Compound & Space group & Case & Method & Mean transverse strain [%] \\
\hline
Co3Al & P-3m1 & -2% uniaxial strain along [11-20] & PBE & 0.532 \\